Calculated properties

r2SCAN meta-GGA predicts that Pu<sub>2</sub>Ti<sub>2</sub>O<sub>7</sub> [C2/m, monoclinic] has a nearest neighbours (Ti–O) of 1.82 Å and a nearest neighbours (Pu–O) of 2.34 Å.
r2SCAN meta-GGA gives La<sub>2</sub>MgRh<sub>3</sub>Ge<sub>4</sub> [P-4m2, tetragonal] a quadrupole coupling size (Mg) of 0.910 MHz and a highest NQR line (Mg) of 0.273 MHz.
r2SCAN+U gives MoO2Te [P-1] an elastic constant (C44) of 35.4 GPa, an elastic constant (C55) of 21.3 GPa, an elastic constant (C66) of 46.4 GPa, an elastic constant (C14) of 37.7 GPa, an elastic constant (C15) of -11.9 GPa and an elastic constant (C16) of -9.7 GPa.
r2SCAN meta-GGA gives Ni<sub>3</sub>Cu<sub>2</sub>Zn<sub>2</sub> [C2/m, monoclinic] a resistivity times mean free path along worst axis of 9.20 ×10⁻¹⁶ Ω m².
r2SCAN+rVV10 predicts that Li<sub>2</sub>CaGeBr<sub>6</sub> [C2/c, monoclinic] has an electron effective mass of 1.40 electron masses.
r2SCAN meta-GGA predicts that alpha-Mn-type Ti<sub>5</sub>Re<sub>24</sub> has a colour CIELAB (L*) of 83, a colour CIELAB (a*) of 0.00, a colour CIELAB (b*) of 4 and a colour CIELAB (C*) of 4.
r2SCAN meta-GGA predicts that SrCrTeO6 [P312] has a mean Bader basin volume (Sr) of 17.7 Å³, a mean Bader basin volume (Cr) of 6.8 Å³, a mean Bader basin volume (Te) of 8.7 Å³ and a mean Bader basin volume (O) of 14.9 Å³.
r2SCAN meta-GGA predicts that RbAg<sub>3</sub>Zn<sub>4</sub>F<sub>12</sub> [Im-3, cubic] has an electron density of states mass of 0.45 m_e, an effective density of conduction states at 300 K of 7.6e+18 per cm³, a distance to the next conduction band of 3.74 eV, a hole mass of 30 m_e, a hole density of states mass of 26 m_e and an effective density of valence states at 300 K of 3.3e+21 per cm³.
r2SCAN+rVV10 predicts that C18H12N6 [P-1] has a mean Bader basin volume (C) of 9.6 Å³, a mean Bader basin volume (H) of 6.0 Å³ and a mean Bader basin volume (N) of 15.6 Å³.
r2SCAN+U predicts that TiVO<sub>4</sub> [C222<sub>1</sub>, orthorhombic] has a density of 4.01 g/cm³.
r2SCAN meta-GGA predicts that KHgCdF6 [P312] has a volume of 18.2 Å³ per atom.
r2SCAN meta-GGA gives Ta<sub>4</sub>MoFe [P4/mmm, tetragonal] an elastic constant (C11) of 365 GPa, an elastic constant (C12) of 146 GPa, an elastic constant (C13) of 154 GPa, an elastic constant (C33) of 330 GPa, an elastic constant (C44) of 75.3 GPa and an elastic constant (C66) of 75.3 GPa.
r2SCAN+U predicts that NiGeF<sub>6</sub> [R-3, rhombohedral] has a magnetic moment of 0.00 μB per atom.
r2SCAN+U gives AgCuVO<sub>4</sub> [Pnma, orthorhombic] a mean Bader charge (Ag) of 0.71 e, a mean Bader charge (Cu) of 1.30 e, a mean Bader charge (V) of 2.25 e and a mean Bader charge (O) of -1.06 e.
r2SCAN meta-GGA predicts that Mg<sub>8</sub>Ni<sub>4</sub>B [Fd-3m, cubic] has a reflectance (450 nm) of 65 %, a reflectance (550 nm) of 69 %, a reflectance (633 nm) of 67 % and a reflectance (650 nm) of 66 %.
r2SCAN meta-GGA predicts that Ti<sub>4</sub>W<sub>2</sub>Si<sub>3</sub>C<sub>3</sub> [C2/c, monoclinic] has a states at Fermi level with spin-orbit coupling of 0.46 per eV per atom and a cohesive energy with spin-orbit coupling of 6.51 eV/atom.